1. rhombohedral Y3IrO6 (R-3), (0001) facet: DFT (r2SCAN) (remark: may be polar) specific surface energy 1.33 J/m^2
2. monoclinic SrSn(PO4)2 (C2/m), (001) facet, another cut: r²SCAN+rVV10 (remark: may be polar) specific surface energy 2.76 J/m^2
3. triclinic Ag3CuTa8F48 (P-1), (120) facet: r²SCAN+D4 specific surface energy 0.17 J/m^2
4. MgAuIn (F-43m), (110) surface: DFT (r2SCAN) specific surface energy 0.85 J/m^2